At the DFT-HSE06 level, the O interstitial near the SiO2/4H-SiC(11-20) interface (site in a-SiO2 at 0.8 Å from interface no. 1, coordinated by 2 Si in the +1 state and by 2 Si in the -2 state) (remark: one site in one model; the defect moves or rebonds away from this site; a charge may be bound only by the small cell; this method missed its lab check; includes rebonding) shows a vertical level above valence band of 4H-SiC (charge +1 to 0) of 2.07 eV, a relaxation energy after the vertical transition (charge +1 to 0) of 1.92 eV and a mass-weighted displacement ΔQ between the charge states (+1/0) of 6.8 amu^½ Å.